Simulation summary

Formula & Symmetry & System & Theory & Remark & Result \\
\hline
monoclinic CrClBr$_{2}$ & C2/m & ultrathin sheet, 2 layers & PBEsol+DMFT & - & maximum long-time d-shell magnetic moment in the paramagnetic phase 3.115 μB; largest instantaneous d-electron local moment 3.287 μB \\
tetragonal CaCo$_{2}$Si$_{2}$N & I4/mmm & B-for-N substitution (B$_\text{N}$), 1 in 5 & PBEsol+DMFT & - & maximum long-time d-shell magnetic moment in the paramagnetic phase 0.111 μB; largest instantaneous d-electron local moment 1.341 μB \\
tetragonal Mg$_{3}$CrPt$_{12}$ & P4/mmm & Ca-for-Mg substitution (Ca$_\text{Mg}$) (site 1 of 2), 1 in 6 & PBEsol+DMFT & - & maximum long-time d-shell magnetic moment in the paramagnetic phase 3.714 μB; largest instantaneous d-electron local moment 3.916 μB \\
hexagonal Sc$_{2}$Mn$_{3}$Fe & P6$_{3}$/mmc & neutral Mn-on-Fe antisite (Mn$_\text{Fe}$), 36-atom cell & PBEsol+DMFT & - & maximum long-time d-shell magnetic moment in the paramagnetic phase 1.657 μB; largest instantaneous d-electron local moment 2.603 μB \\
tetragonal Cr$_{2}$Pd$_{5}$Pt & I4/mmm & - & PBEsol+DMFT & not the ground state & maximum long-time d-shell magnetic moment in the paramagnetic phase 3.953 μB; largest instantaneous d-electron local moment 4.106 μB \\
monoclinic IrCo$_{3}$Te$_{8}$ & C2/m & - & PBEsol+DMFT & - & maximum long-time d-shell magnetic moment in the paramagnetic phase 0.075 μB; largest instantaneous d-electron local moment 1.327 μB; quasiparticle mass enhancement 1.121 \\
TaNbS5 & C2 & - & PBEsol+DMFT & - & maximum long-time d-shell magnetic moment in the paramagnetic phase 0.000 μB; largest instantaneous d-electron local moment 1.644 μB \\
tetragonal Li$_{2}$Cu$_{2}$TiS$_{4}$ (001) surface & I$\bar{4}$2m & 5.6 Å film & PBEsol+DMFT & - & maximum long-time d-shell magnetic moment in the paramagnetic phase 0.000 μB; largest instantaneous d-electron local moment 1.508 μB \\
GeTiTe3 & - & neutral Ti vacancy in a sheet, 30-atom cell & PBEsol+DMFT & - & maximum long-time d-shell magnetic moment in the paramagnetic phase 0.334 μB; largest instantaneous d-electron local moment 1.562 μB \\
V2WMoTe8 & Pmm2 & Se substituting for Te (next to 2 Mo and 1 V), 1 in 16 & PBEsol+DMFT & - & maximum long-time d-shell magnetic moment in the paramagnetic phase 0.733 μB; largest instantaneous d-electron local moment 2.033 μB \\
CoPdNi4 & P3m1 & (11-20) surface, 3.8 Å film & PBEsol+DMFT & - & maximum long-time d-shell magnetic moment in the paramagnetic phase 1.627 μB; largest instantaneous d-electron local moment 1.904 μB; quasiparticle mass enhancement 4.015 \\
Pd3AuSb8 & R-3 & (0001) surface, 3.8 Å film & PBEsol+DMFT & - & maximum long-time d-shell magnetic moment in the paramagnetic phase 0.015 μB; largest instantaneous d-electron local moment 0.690 μB; quasiparticle mass enhancement 1.002 \\
orthorhombic ZrMo$_{2}$VS$_{8}$ & Pmm2 & - & PBEsol+DMFT & - & maximum long-time d-shell magnetic moment in the paramagnetic phase 0.313 μB; largest instantaneous d-electron local moment 1.808 μB \\
orthorhombic copper metasilicate (CuSiO$_{3}$) & Pmma & Fe-for-Si substitution (Fe$_\text{Si}$), 1 in 6 & PBEsol+DMFT & not the ground state & maximum long-time d-shell magnetic moment in the paramagnetic phase 4.302 μB; largest instantaneous d-electron local moment 4.392 μB \\
rhombohedral Cu$_{2}$MoBr$_{6}$ & R$\bar{3}$ & - & PBEsol+DMFT & - & maximum long-time d-shell magnetic moment in the paramagnetic phase 2.178 μB; largest instantaneous d-electron local moment 2.631 μB \\
Ti3MnPd4 & P4/mmm & (110) surface, 4.4 Å film & PBEsol+DMFT & - & maximum long-time d-shell magnetic moment in the paramagnetic phase 1.134 μB; largest instantaneous d-electron local moment 2.341 μB; quasiparticle mass enhancement 1.500 \\
MgY2CoO6 & R-3 & (11-20) surface, 5.4 Å film & PBEsol+DMFT & - & maximum long-time d-shell magnetic moment in the paramagnetic phase 2.806 μB; largest instantaneous d-electron local moment 2.967 μB \\
cubic ScTiIrCo & F$\bar{4}$3m & Nb-for-Ti substitution (Nb$_\text{Ti}$), 1 in 8 & PBEsol+DMFT & - & maximum long-time d-shell magnetic moment in the paramagnetic phase 0.703 μB; largest instantaneous d-electron local moment 1.741 μB \\
trigonal Fe$_{2}$Co$_{3}$ & P3m1 & Al-for-Fe substitution (Al$_\text{Fe}$) (site 1 of 4), 25% Al & PBEsol+DMFT & - & maximum long-time d-shell magnetic moment in the paramagnetic phase 0.911 μB; largest instantaneous d-electron local moment 2.030 μB \\
orthorhombic CaRu$_{2}$Ga$_{3}$ & Cmcm & Au-for-Ru substitution (Au$_\text{Ru}$), 1 in 8 & PBEsol+DMFT & - & maximum long-time d-shell magnetic moment in the paramagnetic phase 0.135 μB; largest instantaneous d-electron local moment 1.460 μB \\
rhombohedral La$_{2}$Ru$_{3}$Fe & R$\bar{3}$m & neutral Ru vacancy (V$_\text{Ru}$), 24-atom cell & PBEsol+DMFT & - & maximum long-time d-shell magnetic moment in the paramagnetic phase 2.242 μB; largest instantaneous d-electron local moment 2.604 μB \\
orthorhombic Ni$_{10}$Si$_{2}$SeS$_{3}$ & Amm2 & - & PBEsol+DMFT & - & maximum long-time d-shell magnetic moment in the paramagnetic phase 0.087 μB; largest instantaneous d-electron local moment 1.030 μB; quasiparticle mass enhancement 1.327 \\
rhombohedral vanadium monoxide (VO) & R$\bar{3}$m & (11$\bar{2}$0) slab, 5.3 Å film & PBEsol+DMFT & - & maximum long-time d-shell magnetic moment in the paramagnetic phase 1.525 μB; largest instantaneous d-electron local moment 2.252 μB; quasiparticle mass enhancement 3.253 \\
tetragonal Fe$_{4}$CoAl$_{5}$ & P4/mmm & - & PBEsol+DMFT & - & maximum long-time d-shell magnetic moment in the paramagnetic phase 0.597 μB; largest instantaneous d-electron local moment 1.730 μB \\
tetragonal LaNi$_{2}$GeSb & P4/nmm & - & PBEsol+DMFT & - & maximum long-time d-shell magnetic moment in the paramagnetic phase 0.067 μB; largest instantaneous d-electron local moment 0.988 μB; quasiparticle mass enhancement 1.223 \\
tetragonal Ta$_{2}$V$_{2}$CrMn & P4mm & - & PBEsol+DMFT & - & maximum long-time d-shell magnetic moment in the paramagnetic phase 0.248 μB; largest instantaneous d-electron local moment 1.908 μB; quasiparticle mass enhancement 1.212 \\
FeB4 & P63/mmc & - & PBEsol+DMFT & - & maximum long-time d-shell magnetic moment in the paramagnetic phase 0.401 μB; largest instantaneous d-electron local moment 1.722 μB; quasiparticle mass enhancement 1.551 \\
tetragonal dinickel boride (Ni$_{2}$B) & I4/mcm & - & PBEsol+DMFT & - & maximum long-time d-shell magnetic moment in the paramagnetic phase 0.070 μB; largest instantaneous d-electron local moment 1.039 μB \\
tetragonal HfCrAl$_{6}$ & P4/mmm & Ni-for-Cr substitution (Ni$_\text{Cr}$), 1 in 4 & PBEsol+DMFT & - & maximum long-time d-shell magnetic moment in the paramagnetic phase 2.140 μB; largest instantaneous d-electron local moment 2.760 μB \\
stannite-type Cu$_{2}$HgGeS$_{4}$ & - & Nb-for-Hg substitution (Nb$_\text{Hg}$), 1 in 5 & PBEsol+DMFT & - & maximum long-time d-shell magnetic moment in the paramagnetic phase 1.010 μB; largest instantaneous d-electron local moment 1.752 μB \\
L12 TiPd$_{3}$ & Pm$\bar{3}$m & Ga-for-Ti substitution (Ga$_\text{Ti}$), 1 in 8 & PBEsol+DMFT & - & maximum long-time d-shell magnetic moment in the paramagnetic phase 0.113 μB; largest instantaneous d-electron local moment 1.598 μB \\
tetragonal CoCu$_{7}$ & I4/mmm & neutral Cu vacancy (V$_\text{Cu}$) (site 1 of 3), 32-atom cell & PBEsol+DMFT & - & maximum long-time d-shell magnetic moment in the paramagnetic phase 1.077 μB; largest instantaneous d-electron local moment 1.613 μB \\